DFT results

When La2MgPt4Zn3 (P-4m2) is calculated with DFT (r2SCAN), the shortest Pt–Zn bond length is 2.53 Å, the shortest Mg–Pt bond length is 2.65 Å and the shortest La–Zn bond length is 3.21 Å. When Cu5AuZn7 (Imm2) is calculated with DFT (r2SCAN), the shortest Cu–Zn bond length is 2.43 Å, the closest Cu–Cu contact distance is 2.45 Å and the shortest Au–Zn bond length is 2.81 Å.